Simulation summary

Compound & Space group & System & Theory & Remark & Result \\
\hline
monoclinic AgAl6AuHf4 & C2/m & (001) in-plane biaxial strain of +1% & PBEsol & - & longest distance from Ag to its first shell of neighbours 2.634 Å; strain normal to the (001) plane -0.593 % \\
tetragonal BaO9Sn3Sr2 & P4/mmm & - & SevenNet-l3i5 (machine-learned potential) & - & volume 14.2 Å³/atom \\
hexagonal GeSi5 & P-6m2 & - & HSE06 & - & theoretical smallest direct gap 1.511 eV \\
orthorhombic HfMoO5 & Pmn2_1 & at 4 GPa & PBEsol & - & mean electron effective mass 0.99 m_e \\
rhombohedral CsNdTe2 & R-3m & - & MACE-MPA-0 (machine-learned potential) & - & formation energy -1.45 eV/atom \\
Mo3Sb2 & R-3m & at 3 GPa & revTPSS & - & volume 18.7 Å³/atom \\
orthorhombic As2Ga2In3P3 & Imm2 & (010) in-plane biaxial strain of -1.5% & SevenNet-0 (machine-learned potential) & - & energy relative to the unstrained cell 3.489 meV/atom; mean in-plane stress, positive in tension -1.487 GPa \\
orthorhombic CdHg2S4Zn & Amm2 & (100) in-plane biaxial strain of +3% & PBEsol & - & volume 24.4 Å³/atom \\
ruthenium & - & (10-10) in-plane biaxial strain of -2.4% & RPBE & - & density of states within about 0.2 eV of the Fermi level 0.789 states/eV per atom; mean Fermi velocity 6.846 10⁵ m/s \\
trigonal C2SiZr & P3m1 & (0001) in-plane biaxial strain of -1.6% & HSE06@PBE & - & theoretical smallest direct gap 1.628 eV \\
rhombohedral Al2GaInSe6 & R3 & at 6 GPa & PBE+D3(BJ) & - & volume 20.8 Å³/atom \\
orthorhombic ordered Ge0.25Sn0.75O2 & Cmmm & - & PBE & - & volume 11.9 Å³/atom \\
orthorhombic F5In2Ni & Cmcm & - & PBE+U & - & volume 14.9 Å³/atom \\
nickel metavanadate & - & free-standing 2D crystal, in-plane strain: +1.5%, biaxial & PBEsol+U & - & ionization energy 6.71 eV \\
CuNbO3 & R-3c & at 6 GPa & PBEsol & - & highest zone-centre vibration of the computed cell 811.2 cm⁻¹ \\
2H-germanium & - & (0001) in-plane biaxial strain of +2.4% & r2SCAN & - & lowest optical phonon at the zone centre (negative if imaginary) 59.02 cm⁻¹ \\
monoclinic Ag2PbTe3 & Cc & - & MACE-MPA-0 (machine-learned potential) & - & lowest optical phonon at the zone centre (negative if imaginary) 17.65 cm⁻¹ \\
Pb2ZrTiO6 & Pmm2 & - & PBE+U & - & mean electron effective mass 0.33 m_e \\
triclinic K2Mn3Na2O6 & P-1 & - & PBE+U & - & formation energy -1.79 eV/atom \\
orthorhombic ordered WGe0.5Si1.5 & Amm2 & - & PBEsol & doubtful: the k-mesh, or the interpolation on it, may be too coarse & density of states within about 0.2 eV of the Fermi level 0.126 states/eV per atom \\
tetragonal Cu2Se2Tl & I4/mmm & - & PBEsol & - & density of states within about 0.2 eV of the Fermi level 0.450 states/eV per atom \\
L12 Fe3Pd & - & - & PBEsol & doubtful & mean Fermi velocity 2.955 10⁵ m/s \\
rhombohedral ordered Mg0.75Zn0.25O & R-3m & - & LDA (VWN) & - & theoretical band gap 3.31 eV \\
rhombohedral ordered Sn0.5Ge0.5Te & R-3m & - & PET-OMAD-S (machine-learned potential) & - & volume 28.2 Å³/atom \\
Sn13Si3 & P3m1 & - & MACE-MPA-0 (machine-learned potential) & - & volume 32.5 Å³/atom \\
rhombohedral CdHgS5Zn3 & R3m & (11-20) in-plane biaxial strain of -1.5% & PBEsol & - & mean electron effective mass 0.12 m_e \\
hexagonal molybdenum mononitride & P6_3/mmc & - & r²SCAN+rVV10 & - & density of states within about 0.2 eV of the Fermi level 0.350 states/eV per atom \\
rhombohedral BInP2 & R3m & ε_biax = +2.4% in the (0001) plane, all other strains zero & PET-MAD-S 1.6 (machine-learned potential) & - & energy relative to the unstrained cell 10.98 meV/atom; mean in-plane stress, positive in tension 3.895 GPa \\
cubic strontium manganite & Pm-3m & - & r²SCAN+rVV10 & - & net magnetic moment 0.00 μB/atom \\
InSbSe3 & - & free-standing 2D crystal & HSE06@PBE & doubtful & electron affinity 4.32 eV \\
cubic CCr2NSc6 & Fm-3m & - & r2SCAN & - & volume 18.4 Å³/atom \\
La2FeAlO6 & P4/mmm & - & r2SCAN & doubtful & net magnetic moment 0.46 μB/atom \\